formula; space group; system; functional; remark; result
Ge4S7Se; R3m; on the lattice of Sn4S7Se; DFT (PBE); doubtful: the gap is so narrow that the bands may be crossed or inverted; calculated smallest direct gap 0.148 eV
NiAgCu2; P21/m; -3% biaxial strain in the (010) plane, other dimensions held; DFT (r2SCAN); -; calculated band gap 0.00 eV
AlSbP₂Br₂; P2/m; -; PBEsol+D3(BJ); -; density of states within about 0.2 eV of the Fermi level 0.237 states/eV per atom
K2TaNbO6; Amm2; -0.75% biaxial strain in the (001) plane; DFT (PBEsol); without LO-TO splitting; highest zone-center phonon frequency 882 cm⁻¹
Al₂GaInN₄; Pm; -0.75% uniaxial deformation along [100]; DFT (PBEsol); -; "lattice constant a 5.214 Å; lattice constant b 3.224 Å; lattice constant c 5.626 Å; density 5.171 g/cm³; mean distance to the nearest neighbour 1.923 Å; shortest distance from N to its first shell of neighbours 1.860 Å"
AlGaIn₂S₆; P6̄m2; -; DFT (PBEsol); -; formation energy -0.65 eV per atom
PbEuSeTe; R3m; -1.5% (0001) biaxial strain; DFT (PBEsol); -; "lattice constant a 4.351 Å; lattice constant c 22.15 Å; density 7.761 g/cm³; mean distance to the nearest neighbour 3.063 Å; shortest distance from Te to its first shell of neighbours 3.182 Å; longest distance from Te to its first shell of neighbours 3.207 Å"
Co₄YSrC₄; F222; -3% biaxial strain parallel to (001), zero out-of-plane strain; DFT (PBEsol); -; "density of states within about 0.2 eV of the Fermi level 0.648 states/eV per atom; energy relative to the unstrained cell 31.00 meV/atom; mean in-plane stress, positive in tension -15.79 GPa"
ZrHfBa₂O₆; P4/mmm; -; SevenNet-0 (machine-learned potential); -; formation energy -3.35 eV per atom
ScYB₂O₆; R3̄; +1% (0001) biaxial strain; DFT (r2SCAN); -; "hole mass (harmonic mean over directions) 1.714 m_e; energy relative to the unstrained cell 1.726 meV/atom; mean in-plane stress, positive in tension 2.995 GPa"
NiCo₂RuSi₈; C2/m; -2% (100) biaxial strain; DFT (r2SCAN); -; "longest distance from Co to its first shell of neighbours 2.309 Å; strain normal to the (100) plane 2.027 %"
ZrSSe; -; ultrathin sheet; DFT (PBEsol); -; calculated smallest direct gap 0.637 eV